DFT results

compound	symmetry	system	theory	remark	result
4H-silicon carbide	P6_3mc	interstitial N atom paired with a Ti atom occupying a Si lattice site (N(i)–Ti(Si)), 4H polytype, charge +2, spin 1/2, on the quasi-cubic site of Si, about Cs symmetry, nucleus: C with 1 N at 1.26 Å, 2 Si at 1.90 Å and 1 Ti at 2.79 Å, 1.26 Å from the atom with the most spin	r2SCAN on HSE06 geometries	-	Voronoi atomic spin population ρ 0.105 electrons
bare Al(111)	-	reaction Et* + H* → C2H6 (ligand's removal by adsorbed hydrogen; following C2H6 → Et* + H*), 1.10 nm² cell	r2SCAN+rVV10	not checked against measurements	reaction energy ΔEr to the isolated products -0.70 eV; energy change of reaction up to the adsorbed products -0.88 eV; energy required to desorb the gaseous product 0.18 eV